Computed values

1. gas-phase dissociative ionization e⁻ + CrCp(NH2) → CrCp + NH2⁺ + 2 e⁻: ωB97M-V//ωB97X-D3(BJ) (remark: not checked against measurements) thermochemical threshold at 0 K 14.80 eV
2. (V_O + S) near the interface of β-Ga2O3(-201) with overlying amorphous Al2O3, 1.1 Å into the a-Al2O3 from interface 1: HISS (remark: one site in one model; a metastable level in HSE06; includes a wider rearrangement of the stack; the same calculation in HSE06 missed its lab check) ε(+3/+2) − E_VBM(β-Ga2O3) 1.53 eV, ε(+2/+1) − E_VBM(β-Ga2O3) 3.27 eV
3. GaN, magnesium–vacancy defect pair (Mg_Ga–V_Ga), spin-polarized, total moment 1 μB at charge state +1 and 0 μB at charge state 0: r2SCAN + one-dimensional multiphonon theory with HSE06 coupling (remark: the spin is unsure; from an extrapolated curve; such values missed their lab check badly, and real capture can be far faster) hole capture cross-section σp at 300 K via direct multiphonon emission, defect charge q = 0 before capture 5.8e-15 cm²
4. partially F-terminated AlN(0001) (three F to every four top Al atoms), Si atom (bonded to 2 H and 2 Cl) of intact adsorbed SiH2Cl2, coverage = 1.00/nm2: r2SCAN on r2SCAN+rVV10 geometries (remark: the slab has an unscreened polarization field; at best metastable, as a reacted form is lower; a bond of the surface opens) Q_Bader of Si (ground state) 2.70 e, final-state partial charge on Si from Bader analysis, including the charge of the core hole 1.93 e, Bader electrons gained by the adsorbate upon core-hole creation (overestimates the charge transfer) 0.18
5. amorphous In-Ga-Zn oxide (In:Ga:Zn = 2:1:2), hydroxyl's O at an O vacancy holding two H (charge +2): r2SCAN ΔSCF (remark: a learned potential made the glass; without the cell's charged background, about 0.2 eV higher per unit of positive charge; some sites aren't minima in HSE06; some sites include a lasting rearrangement of the glass) O 1s ⟨ΔEb⟩ over 7 sites (zero at the mean O binding energy of the film without defects) 1.48 eV, minimum ΔEB(O 1s) over 7 sites, referenced to the mean for O in the defect-free film 1.04 eV, O 1s BE shift vs. the defect-free film's O mean (highest of 7 sites) 1.86 eV
6. reaction Mo(CH2CHCH2)Cp(CO)2* → Mo(CH2CHCH2)Cp(CO)* + CO* on Mo(110) precovered with 4.6 NH per nm², cell cross-section 1.75 nm^2: harmonic transition-state theory on optB88-vdW//rev-vdW-DF2 (remark: the same calculation in rev-vdW-DF2 missed its lab check on clean surfaces' barriers; the barrier may be too high, as the path starts above the reactants' lowest state; may be too fast, as any rise to the separated fragments isn't counted) decadic logarithm of the forward rate coefficient in s⁻¹ at 200 °C 6.0, decadic logarithm of the forward rate coefficient in s⁻¹ at 300 °C 7.2, decadic logarithm of the forward rate coefficient in s⁻¹ at 400 °C 8.0, log10 of the probability of reaction per impinging gas molecule at 300 °C, provided the layer does not block it 0.0
7. (2×2)-O/Ru(0001) (0.25 ML, hcp hollow), surface O atom (bonded to 2 Ru, and to Si of the adsorbate; 0.6 Å above the adsorbate-free surface's top heavy atom) beside reacted SiH2(NEt2)2 (split into C8H20N2Si (on O and Ru) and 2 × H (on Ru)), coverage = 0.57/nm2: r2SCAN+rVV10 (remark: other products may be lower) shortest O–Ru bond length 2.10 Å, O-Ru bond length (max) 2.26 Å, substrate–adsorbate bond distance d(O–Si) 1.70 Å
8. TiO2(110) (rutile, clean surface), surface O atom (bonded to H and 2 Ti; level with the adsorbate-free surface's top heavy atom) beside the adsorbed product of the step H2O → OH* + H* (H2O dissociates at a bond to H), coverage = 0.87/nm2: r2SCAN ΔSCF on r2SCAN+rVV10 geometries (remark: the product may have lower forms) BE(O 1s) relative to E_vac of the surface prior to adsorption (single-line experimental calibration) 537.32 eV, O 1s binding energy shift relative to the substrate peak 1.27 eV, O 1s CLS in the initial-state approximation, relative to the substrate peak -0.02 eV, final-state (screening) contribution to the O 1s binding energy shift from the substrate line 1.29 eV
9. BH2N(C(CH3)(NCH3))(CH3)* → Me-amd* + BH2* on the Co(0001) surface, Me-amd: N,N'-dimethylacetamidinate: optB88-vdW//rev-vdW-DF2 (remark: the same calculation in rev-vdW-DF2 missed its lab check) energy of the activated complex relative to the reactant in the gas phase -1.50 eV
10. a 4-atom Sb cluster on TiN(111), with a full layer of F in the places of the next N, unreacted with the surface: r2SCAN+rVV10 (remark: this method missed its lab check; the flat form may be barely stable, or a saddle; an idealized termination) total energy difference, heaped or upright configuration minus flat-lying configuration -1.69 eV
11. bare (111)-oriented platinum surface, C atom (bonded to H, 2 C and Hf; one of 5 alike) of intact adsorbed HfCp(NMe2)3, coverage = 0.94/nm2: r2SCAN on r2SCAN+rVV10 geometries (remark: the hole is probably overscreened in this small cell; a charge-transfer final state, so the main line may lie higher) final-state partial charge on C from Bader analysis, including the charge of the core hole -1.28 e, Bader electrons gained by the adsorbate upon core-hole creation (overestimates the charge transfer) 0.78
12. shorted capacitor with a tetragonal PbTiO3 (001) ferroelectric layer (P4mm) on SrRuO3(001) and under SrVO3(001), each electrode SrO-terminated at the film, 17 cation planes thick, ending in TiO2, cubic perovskite SrRuO3 and cubic perovskite SrVO3 strained to fit the film, abrupt single-domain model, polarized away from the top interface, planes counted from the interface that the polarization points away from: r2SCAN+rVV10 (remark: not checked against measurements) cation–anion polar displacement along the film normal in cation plane 1 0.27 Å, cation–anion polar displacement along the film normal in cation plane 2 0.26 Å, cation–anion polar displacement along the film normal in cation plane 3 0.23 Å, cation–anion polar displacement along the film normal in cation plane 4 0.27 Å, cation–anion polar displacement along the film normal in cation plane 5 0.23 Å, cation–anion polar displacement along the film normal in cation plane 6 0.27 Å